Calculated properties

| crystal | space group | functional | remark | result |
|---|---|---|---|---|
| BiOBr/PtO2 van der Waals heterostructure | - | HSE06 with r2SCAN's spin-orbit shift | - | theoretical band gap of PtO2 3.43 eV; theoretical band gap of BiOBr 3.08 eV |
| Sr3Pt gate electrode on a-ZrO2 | - | r2SCAN with HSE06 band edges | a learned potential made the glass; doubtful | p-type barrier height 4.34 eV |
| Ti3VC4 | R-3m, rhombohedral | r2SCAN | - | net spin moment 0.00 μB/atom |
| GaN–Al0.75Ga0.25N heterointerface (substrate: Al0.5Ga0.5N(10−10)) | - | HSE06+SOC | - | CBM of Al0.75Ga0.25N relative to GaN 0.808 eV; theoretical band gap of GaN 3.38 eV; theoretical band gap of Al0.75Ga0.25N 4.86 eV |